The Mo interstitial (Mo<sub>i</sub>) in α-Al<sub>2</sub>O<sub>3</sub> (charge 0, atom: Al with 6 O at 1.83 to 2.17 Å and 1 Mo at 2.22 Å, 2.2 Å from the defect) was studied in PBEsol ΔSCF on r²SCAN geometries (remark: such values missed their lab check, which had only other elements), where its Al 2p core-electron binding energy shift (ΔCEBE) relative to the pristine lattice equals -0.95 eV.
Within PBEsol ΔSCF on r²SCAN geometries, a C-for-N substitution complexed with a Ge-for-Al substitution (C<sub>N</sub>–Ge<sub>Al</sub>) in w-AlN (charge 0, atom: Al with 3 N at 1.90 to 1.91 Å and 1 C at 1.92 Å, 1.9 Å from the defect) (remark: such values missed their lab check, which had only other elements) is found to have an Al 2p core-electron binding energy shift (ΔCEBE) relative to the pristine lattice of -0.58 eV.